Simulation summary

According to transition-state theory on optB88-vdW//r²SCAN+rVV10, the reaction Mo(MeCp)(CO)2(NO) → Mo(MeCp)(CO)(NO)* + CO (Mo(MeCp)(CO)2(NO) = dicarbonyl(methylcyclopentadienyl)(nitrosyl)molybdenum) at a full inhibitor layer of aniline (bound by aniline + OH* → C6H6N* + H2O; 4.5 per nm²) on amorphous Al2O3 surface bearing 7.2 OH groups per nm² (surface cell area 1.11 nm², p = 10 Pa) (remark: not checked against measurements; a structure isn't fully relaxed; a surface atom is drawn up, over an unknown barrier; from a constrained structure, not a true saddle; one patch of a glass that a learned potential made; the final products' energy is unknown; the slab has a lower form; with estimated vibrations) has a log10 of the net turnover frequency in s⁻¹ at 150 °C, neglecting competing reactions of -69.9, a log10 of the net turnover frequency in s⁻¹ at 250 °C, neglecting competing reactions of -57.0 and a log10 of the net turnover frequency in s⁻¹ at 350 °C, neglecting competing reactions of -48.3.
At the transition-state theory on r²SCAN+rVV10 level, the reaction O-H* + Ru(tmm)(CO)3 → O-Ru(CO)3(tmm·H)* (Ru(tmm)(CO)3 = tricarbonyl(trimethylenemethane)ruthenium) on amorphous InGaZnO4 surface bearing 6.9 OH groups per nm² (surface cell area 1.16 nm², p = 10 Pa) (remark: this method missed its lab check on sticking probabilities; a lower path may exist; one patch of a glass that a learned potential made; the product can fall back, so it assumes a further step that takes 1 s; the saddle may be that of another motion; the slab has a lower form) shows a log10 of the net turnover frequency in s⁻¹ at 150 °C, neglecting competing reactions of -5.6, a log10 of the net turnover frequency in s⁻¹ at 250 °C, neglecting competing reactions of -7.1, a log10 of the net turnover frequency in s⁻¹ at 350 °C, neglecting competing reactions of -8.2 and a log10 of the net turnover frequency in s⁻¹ at 450 °C, neglecting competing reactions of -8.9.
At the transition-state theory on optB88-vdW//r²SCAN+rVV10 level, the reaction [C2H3O2]* + HfCl4 → Cl* + [C2H3O2]HfCl3* at a full inhibitor layer of acetic acid (bound by AcOH → C2H3O2* + ½ H2; 5.6 per nm²) on clean (100)-oriented TiN surface (surface cell area 1.78 nm², p = 10 Pa) (remark: not checked against measurements; from a constrained structure, not a true saddle; in the adsorbed product the ligand only bridges to the surface; other bonds change too; with estimated vibrations) shows a log10 of the net turnover frequency in s⁻¹ at 150 °C, neglecting competing reactions of -12.4, a log10 of the net turnover frequency in s⁻¹ at 250 °C, neglecting competing reactions of -10.3 and a log10 of the net turnover frequency in s⁻¹ at 350 °C, neglecting competing reactions of -8.8.
According to transition-state theory on rev-vdW-DF2//r²SCAN+rVV10, the reaction Ru(EtCp)2 → C14H17Ru* + H* (by C-H scission; Ru(EtCp)2 = bis(ethylcyclopentadienyl)ruthenium) at a full inhibitor layer of hexafluoroacetylacetone (enol) (bound by Hhfac → C5HO2F6* + ½ H2; 2.7 per nm²), less one molecule per cell, on bare Cu(111) (1.48 nm² cell, gas at 10 Pa) (remark: not checked against measurements; an unconfirmed saddle; assumes that the H is carried off; the inhibitors move aside, over an unknown barrier; with estimated vibrations) has a log10 of the net turnover frequency in s⁻¹ at 150 °C, neglecting competing reactions of -7.5, a log10 of the net turnover frequency in s⁻¹ at 250 °C, neglecting competing reactions of -6.2 and a log10 of the net turnover frequency in s⁻¹ at 350 °C, neglecting competing reactions of -5.2.
At the transition-state theory on rev-vdW-DF2//r²SCAN+rVV10 level, the reaction O-H* + AlHMe2 → O-AlMe2* + H2 (AlHMe2 = hydridodimethylaluminium) on methylated amorphous SiO2 as a model for SiOCH, with 2.8 Si–CH3 nm⁻² and 1.4 OH nm⁻² (surface cell area 1.45 nm², p = 10 Pa) (remark: this method missed its lab check on sticking probabilities; one patch of a glass that a learned potential made; the slab may have a lower form) shows a log10 of the net turnover frequency in s⁻¹ at 150 °C, neglecting competing reactions of 4.5, a log10 of the net turnover frequency in s⁻¹ at 250 °C, neglecting competing reactions of 4.4, a log10 of the net turnover frequency in s⁻¹ at 350 °C, neglecting competing reactions of 4.2 and a log10 of the net turnover frequency in s⁻¹ at 450 °C, neglecting competing reactions of 3.7.
According to transition-state theory on r²SCAN+rVV10, the reaction N-H* + HfCpCl3 → N-HfCl3* + CpH (HfCpCl3 = trichloro(cyclopentadienyl)hafnium) on AlN(0001), with NH2 on three in four of the top Al atoms and NH3 on the rest (1.00 nm² cell, gas at 10 Pa) (remark: this method missed its lab check on sticking probabilities; the polar slab has an unscreened field; the saddle may be that of another motion; with estimated vibrations) has a log10 of the net turnover frequency in s⁻¹ at 150 °C, neglecting competing reactions of -15.0, a log10 of the net turnover frequency in s⁻¹ at 250 °C, neglecting competing reactions of -12.7, a log10 of the net turnover frequency in s⁻¹ at 350 °C, neglecting competing reactions of -11.2 and a log10 of the net turnover frequency in s⁻¹ at 450 °C, neglecting competing reactions of -10.0.
According to transition-state theory on rev-vdW-DF2//r²SCAN+rVV10, the reaction O-H* + HfCl4 → O-HfCl3* + HCl on wurtzite CoO(0001) with 5.7 bridging OH per nm² (a model of cobalt's native oxide) (1.40 nm² cell, gas at 10 Pa) (remark: this method missed its lab check on sticking probabilities; includes a rearrangement of the surface; other bonds change too; the products lie above the transition state; the saddle covers only an earlier part of the step; the saddle covers only part of the step; this method nearly closes the oxide's gap; with estimated vibrations) has a log10 of the net turnover frequency in s⁻¹ at 150 °C, neglecting competing reactions of 2.6, a log10 of the net turnover frequency in s⁻¹ at 250 °C, neglecting competing reactions of 4.0, a log10 of the net turnover frequency in s⁻¹ at 350 °C, neglecting competing reactions of 4.1 and a log10 of the net turnover frequency in s⁻¹ at 450 °C, neglecting competing reactions of 4.0.
According to transition-state theory on r²SCAN+rVV10, the reaction [C6H13S]* + RuO4 → [C6H13S]ORuO3* at a full inhibitor layer of hexanethiol (bound by HexSH → C6H13S* + ½ H2; 5.7 per nm²) on bare Ru(0001) surface (surface cell area 1.57 nm², p = 10 Pa) (remark: not checked against measurements; each molecule is taken to wait as the bound ion; from a constrained structure, not a true saddle; the adsorbed precursor is ionized, so this holds only at about one per cell; the top may be a constrained point on the way into the layer; with estimated vibrations) has a log10 of the net turnover frequency in s⁻¹ at 150 °C, neglecting competing reactions of 3.8, a log10 of the net turnover frequency in s⁻¹ at 250 °C, neglecting competing reactions of 3.9 and a log10 of the net turnover frequency in s⁻¹ at 350 °C, neglecting competing reactions of 3.1.